* MgCdZn2Se2S2 (Cm, monoclinic): DFT-LDA (remark: doubtful: it includes the strain energy of another functional's geometry) ΔH_mix relative to MgCdZn2S4 (R3m) and MgCdZn2Se4 (R3m) 4.897 meV per atom